Simulation summary

Within DFT-HSE06, the silver chromium chloride Ag₂CrCl₆ (P1̄) is found to have a computed minimum direct band gap of 0.09 eV. the hafnium gallium carbide Hf₃GaC (Cmcm) was studied in DFT-r2SCAN, where its mean atomic volume equals 16.9 Å³/atom. Within r2SCAN+rVV10, the (001) Ni₆SbTe₂ surface (I4̄m2) (no spin) is found to have an electron work function of 4.30 eV. the manganese germanide Mn₁₃Ge₂ (C2/m) (double counting: fixed, bands: r2scan, kelvin: 600, wavelength: 5000) was studied in r2SCAN+DMFT at 600 K with a fixed double counting, where its paramagnetic gap from the DMFT optics calculation equals 0.0 eV, its reflectivity at 5000 nm (DMFT) equals 81 %, its DMFT absorption coefficient at 5000 nm equals 24.5 per μm, its conductivity spectral weight from 0 to 0.5 eV in DMFT, normalised to its band-theory value equals 60 %, its flat-surface solar absorptivity calculated by DMFT equals 40.1 % and its DMFT luminous transmittance of a 10 nm thick metallic film equals 22 %. Within Meep, on r2SCAN, the strontium rhodium boride Sr₃Rh₈B₆ (Fmmm) is found to have a polarization contrast ratio of the wire grid at a wavelength of 365 nm of 23.4 dB and a wire grid polariser transmission at 365 nm of 65 %. Within DFT-r2SCAN, CaB₂C₆ (Fmm2) is found to have a BTE-calculated LTC along the a axis at 300 K using r2SCAN of 83.69 W m-1 K-1, a BTE-calculated b-direction phonon thermal conductivity κ_ph at 300 K in r2SCAN of 10.13 W m-1 K-1, a c-axis κ_lat at 300 K from first-principles Boltzmann transport (r²SCAN) of 73.22 W m-1 K-1, a phonon mean free path at 50% cumulative lattice thermal conductivity at 300 K (BTE, r2SCAN) of 34.8 nm, a κ_L (avg., isotopically pure, 300 K, r2SCAN-BTE) of 62.89 W m-1 K-1 and a four-phonon scattering rate of heat-carrying phonons normalized to their total rate at 300 K (Boltzmann equation, r2SCAN functional) of 4.7 %. Within DFT-r2SCAN, Fe3Co (P4/mmm) is found to have a computed E_gap of 0.00 eV. the cadmium titanium nitride CdTi₃N₂ (P6₃/mmc) was studied in r2SCAN, at 300 K with vibrations, where its equilibrium volume at 300 K (r2SCAN + phonons) equals 12.82 Å³/atom. the silver magnesium indium selenide AgMgInSe₃ (Cm) was studied in r2SCAN+rVV10 with the gap of HSE06, with independent particles, where its maximum refractive index over all polarization directions at a wavelength of 1550 nm equals 2.53. The (011) facet of yttrium hafnium nitride YHf₂N₂ (Immm) was studied in DFT-r2SCAN, where its electron work function equals 3.70 eV. the silver copper sulfide Ag₃CuS₂ (I4₁/a) was studied in DFT-r2SCAN, where its enthalpy of formation equals -0.15 eV per atom. the silver beryllium tin selenide Ag₂BeSnSe₄ (I4̄) was studied in HSE06, with r2SCAN's spin-orbit correction, where its computed energy gap of the photodiode's absorbing layer equals 1.36 eV.